DFT results

When GeSe2 [I-42d, #122] (-1.5% biaxial strain parallel to (110)) is calculated with MACE-MPA-0 (machine-learned potential), the strain energy Es is 1.230 meV atom⁻¹ and the average in-plane stress (σxx + σyy)/2 (tensile > 0) is -0.462 GPa. When Ca4Sn2S3O5 [Pm, #6] (-0.5% biaxial strain parallel to (001)) is calculated with r2SCAN, the strain energy Es is 0.506 meV atom⁻¹ and the average in-plane stress (σxx + σyy)/2 (tensile > 0) is -0.777 GPa. We ran MACE-MPA-0 (machine-learned potential) on Sc3Mn2IrSnGe2 [Amm2, #38] (uniaxial strain ∥ [010]: +3%) and found that its strain energy Es is 3.935 meV atom⁻¹ and its uniaxial stress (tension positive) is 2.385 GPa. We ran r2SCAN on PtPdSi2 (platinum palladium silicide) [P21/m, #11] (+2.4% biaxial strain parallel to (010)) (remark: doubtful) and found that its strain energy Es is 11.33 meV atom⁻¹. We ran LAK on ordered In0.5Al0.5As [P3m1, #156] (-3% biaxial strain parallel to (11-20)) and found that its strain energy Es is 20.62 meV atom⁻¹ and its average in-plane stress (σxx + σyy)/2 (tensile > 0) is -4.071 GPa. When SrTi3O7 (strontium titanium oxide) [P21/m, #11] (uniaxial strain ∥ [100]: -1%) is calculated with rigid-ion Morse (force field), the strain energy Es is 0.530 meV atom⁻¹ and the uniaxial stress (tension positive) is -1.331 GPa. When Y3NbO7 [Cmcm] (+2.4% biaxial strain in the (001) plane, other dimensions held) is calculated with PET-OMAD-S (machine-learned potential), the strain energy Es is 14.47 meV atom⁻¹ and the average in-plane stress (σxx + σyy)/2 (tensile > 0) is 7.065 GPa. We ran PET-OMAD-S (machine-learned potential) on La4PdO7 (lanthanum palladium oxide) [C2/m, #12] (uniaxial strain ∥ [001]: +0.5%) and found that its strain energy Es is 0.167 meV atom⁻¹ and its uniaxial stress (tension positive) is 0.652 GPa.